First-principles data

ZnV2O4 (P1); HSE06; computed direct gap Eg^dir 2.58 eV
Ra2Po3 (No. 2); HSE06; computed direct gap Eg^dir 1.24 eV; computed SOC-corrected band gap 0.83 eV; computed smallest direct gap including spin–orbit coupling (SOC) 0.99 eV
Cs2(OH)Br (No. 11); r²SCAN+rVV10; computed direct gap Eg^dir 4.18 eV
AgBS2 (No. 161); HSE06; computed direct gap Eg^dir 3.08 eV; computed SOC-corrected band gap 3.00 eV
CoSO4 (I-4); HSE06; computed direct gap Eg^dir 5.32 eV
C3H9ClOPdS (P21/c); HSE06; computed direct gap Eg^dir 4.15 eV; computed SOC-corrected band gap 4.13 eV
C13H18N2O3Sn (No. 2); r²SCAN+rVV10; computed direct gap Eg^dir 2.30 eV; computed SOC-corrected band gap 2.30 eV
NaMnSb (No. 129); HSE06; computed direct gap Eg^dir 1.72 eV; computed SOC-corrected band gap 1.22 eV
SrTcH9 (No. 194); HSE06; computed direct gap Eg^dir 4.29 eV; computed SOC-corrected band gap 4.21 eV
K3AgCu2F9 (No. 164); HSE06; computed direct gap Eg^dir 0.69 eV
C7H6N2O5 (No. 9); HSE06; computed direct gap Eg^dir 3.69 eV; computed SOC-corrected band gap 3.69 eV
TlFe2AuCl8 (No. 2); HSE06; computed direct gap Eg^dir 2.86 eV; computed SOC-corrected band gap 2.66 eV